{"compound": "Cs1 O4 Os1 Rb1", "space_group": "C2", "method": "DFT-LDA", "calculated band gap [eV]": 1.02}
{"compound": "Al2 S1 Se2", "space_group": "I4_1md", "method": "M06", "calculated smallest direct gap [eV]": 4.214}